Computed values

Within r2SCAN+rVV10 with independent particles and HSE06's gap, where absorption reaches 1 per μm, WSi₂As₂P₂ (R3m, #160) (remark: by direct transitions alone, 0.13 eV above the indirect gap) is found to have a photon energy at which absorption reaches 1 per μm of 0.66 eV.